Simulation summary

With DD-PBE0 on HSE06 geometries, we obtain for a vacancy of C next to a vacancy of Si in 4H-SiC (P63mc) (4H polytype, charge 0, spin 1, on the hexagonal site of Si and the quasi-cubic site of C, about Cs symmetry, nucleus: Si with 4 C at 1.83 to 1.91 Å, 1.83 Å from the atom with the most spin, mean of 2 alike, the 3rd highest in isotropic coupling's size of 3 such) (remark: the ground state is unsure) a net spin on the atom (in its Voronoi cell) of 0.012 electrons.

With r2SCAN on HSE06 geometries, we obtain for C_O in α-quartz silicon dioxide (charge 0, spin 1, about C1 symmetry, nucleus: Si with 3 O at 1.61 to 1.62 Å and 1 C at 1.79 Å, 1.79 Å from the atom with the most spin, the lower in isotropic coupling's size of 2 such) a net spin on the atom (in its Voronoi cell) of 0.035 electrons.